Computed values

VRb2Cl4Br2 [I4/mmm, tetragonal], cesium on the rubidium site (Cs_{Rb}), 1/8 substitution | PBEsol+DMFT | maximum dynamically screened moment of a d shell in the paramagnetic state 1.082 μ_B | max. instantaneous d moment 1.690 μ_B
L12 SnPd3, gold on the tin site (Au_{Sn}), 25% Au-doped | PBEsol+DMFT | maximum dynamically screened moment of a d shell in the paramagnetic state 0.014 μ_B | max. instantaneous d moment 0.665 μ_B
Zr5FeSb3 [P63/mcm] | PBEsol+DMFT | maximum dynamically screened moment of a d shell in the paramagnetic state 1.150 μ_B | max. instantaneous d moment 2.030 μ_B
HfFeIn5 [Pmmm], neutral Hf vacancy, 28-atom cell | PBEsol+DMFT | maximum dynamically screened moment of a d shell in the paramagnetic state 1.410 μ_B | max. instantaneous d moment 2.100 μ_B
MnGaGe [P4/nmm], Zn substituting for Mn, 1 in 8 | PBEsol+DMFT | maximum dynamically screened moment of a d shell in the paramagnetic state 2.521 μ_B | max. instantaneous d moment 2.967 μ_B
Rh3Cu3S8 [R-3m], P substituting for S (next to 1 Cu and 3 Rh), 12.5% P | PBEsol+DMFT | maximum dynamically screened moment of a d shell in the paramagnetic state 0.082 μ_B | max. instantaneous d moment 1.225 μ_B
Ti10ON [P-1] | PBEsol+DMFT | maximum dynamically screened moment of a d shell in the paramagnetic state 0.134 μ_B | max. instantaneous d moment 1.652 μ_B | quasiparticle mass enhancement factor m*/m_b 1.236
BiRu2Ba3O9 [P-3m1, trigonal] | PBEsol+DMFT | maximum dynamically screened moment of a d shell in the paramagnetic state 1.678 μ_B | max. instantaneous d moment 2.205 μ_B